DFT results

CuZr2Sc [No. 99]
functional: r2SCAN
magnetic moment: 0.17 Bohr magnetons per atom

Ga2InSc3 [No. 123]
functional: r2SCAN
magnetic moment: 0.00 Bohr magnetons per atom

CrRb2I2Cl2 [No. 64]
functional: r²SCAN+U+rVV10
magnetic moment: 0.57 Bohr magnetons per atom

GaZnBa [No. 187]
functional: r2SCAN
magnetic moment: 0.07 Bohr magnetons per atom

Sc6Ag2CO [Fm-3m]
functional: r2SCAN
magnetic moment: 0.24 Bohr magnetons per atom

SnFe4Hf [No. 216]
functional: r2SCAN
magnetic moment: 1.58 Bohr magnetons per atom

InLa12Ge5 [No. 71]
functional: r2SCAN
magnetic moment: 0.00 Bohr magnetons per atom

β-CuNa2P2O7
functional: r²SCAN+U
magnetic moment: 0.00 Bohr magnetons per atom

PuLiCsBr6 [No. 163]
functional: r²SCAN+U
magnetic moment: 0.44 Bohr magnetons per atom

InEuGe2O7 [No. 5]
functional: r2SCAN
magnetic moment: 0.55 Bohr magnetons per atom

MoPu3Ba4O12 [No. 2]
functional: r²SCAN+U
magnetic moment: 0.00 Bohr magnetons per atom

Zr2Si [No. 62]
functional: r2SCAN
magnetic moment: 0.00 Bohr magnetons per atom

V2Ni21B6 [Fm-3m]
functional: r2SCAN
magnetic moment: 0.00 Bohr magnetons per atom

SnCrLaO6 [No. 163]
functional: r²SCAN+U
magnetic moment: 0.11 Bohr magnetons per atom

Np3CrNa3S8 [No. 166]
functional: r2SCAN
magnetic moment: 0.93 Bohr magnetons per atom

WBaF6 [No. 12]
functional: r²SCAN+U
magnetic moment: 0.25 Bohr magnetons per atom

NbHgI6 [No. 12]
functional: r²SCAN+rVV10
magnetic moment: 0.00 Bohr magnetons per atom

Pu3Cs2S6 [No. 12]
functional: r²SCAN+rVV10
magnetic moment: 1.27 Bohr magnetons per atom

Pu2CaSrTe4 [No. 10]
functional: r²SCAN+rVV10
magnetic moment: 0.00 Bohr magnetons per atom

GaNi6Sc12 [No. 204]
functional: r2SCAN
magnetic moment: 0.12 Bohr magnetons per atom

Al2Mn3Si3O12 [No. 230]
functional: r²SCAN+U
magnetic moment: 0.00 Bohr magnetons per atom

ordered NbSe0.5S1.5 [No. 156]
functional: r²SCAN+rVV10
magnetic moment: 0.27 Bohr magnetons per atom

FeThCl6 [C2/c]
functional: r²SCAN+U+rVV10
magnetic moment: 0.00 Bohr magnetons per atom

Fr3MnH6 [Fm-3m]
functional: r2SCAN
magnetic moment: 0.40 Bohr magnetons per atom